First-principles data

formula & symmetry & theory & result \\
\hline
K2CdPu3O12 & P2/c & DFT-r2SCAN & electron density of states mass 6.2 m_e; effective density of conduction states at 300 K 3.9e+20 per cm³; distance to the next conduction band of its spin 0.00 eV; distance to the conduction bottom of the other spin 0.19 eV; hole mass 46 m_e; hole density of states mass 13 m_e \\
BiFe(BO3)2 & R-3 & r2SCAN+U & electron density of states mass 22 m_e; effective density of conduction states at 300 K 2.7e+21 per cm³; distance to the next conduction band of its spin 0.00 eV; hole mass 1.8 m_e; hole density of states mass 2.1 m_e; effective density of valence states at 300 K 7.4e+19 per cm³ \\
Li$_{5}$SbO$_{4}$ & P2$_{1}$/m, monoclinic & DFT-r2SCAN & electron density of states mass 1.2 m_e; effective density of conduction states at 300 K 3.3e+19 per cm³; distance to the next conduction band 0.60 eV; hole mass 2.3 m_e; hole density of states mass 3.7 m_e; effective density of valence states at 300 K 1.8e+20 per cm³ \\
CsCuTeBr6 & C2 & r2SCAN+rVV10 & electron density of states mass 9.2 m_e; effective density of conduction states at 300 K 7.1e+20 per cm³; distance to the next conduction band 0.15 eV; hole mass 22 m_e; hole density of states mass 17 m_e; effective density of valence states at 300 K 1.7e+21 per cm³ \\
SrRh$_{2}$O$_{4}$ & Pmmn, orthorhombic & DFT-r2SCAN & electron density of states mass 2.1 m_e; effective density of conduction states at 300 K 7.4e+19 per cm³; distance to the next conduction band 0.00 eV; hole mass 5.7 m_e; hole density of states mass 11 m_e; effective density of valence states at 300 K 8.8e+20 per cm³ \\
Rb2LaPuO6 & Fm-3m & DFT-r2SCAN & electron density of states mass 23 m_e; effective density of conduction states at 300 K 2.8e+21 per cm³; distance to the next conduction band of its spin 0.00 eV; hole mass 2.1 m_e; hole density of states mass 4.9 m_e; effective density of valence states at 300 K 2.7e+20 per cm³ \\
cubic Lu$_{2}$O$_{3}$ & - & DFT-r2SCAN & electron density of states mass 0.44 m_e; effective density of conduction states at 300 K 7.4e+18 per cm³; distance to the next conduction band 0.92 eV; hole mass 3.7 m_e; hole density of states mass 6.6 m_e; effective density of valence states at 300 K 4.3e+20 per cm³ \\
FrPN$_{2}$ & C2/c, monoclinic & DFT-r2SCAN & electron density of states mass 0.36 m_e; effective density of conduction states at 300 K 5.5e+18 per cm³; distance to the next conduction band 1.14 eV; hole mass 2.2 m_e; hole density of states mass 6.1 m_e; effective density of valence states at 300 K 3.8e+20 per cm³ \\